r2SCAN+rVV10 with HSE06 band edges gives F-43m BAs(110) on Pnma LaLuO3(100) a valence offset (film less substrate) of 3.61 eV and a conduction offset (film less substrate) of -1.19 eV.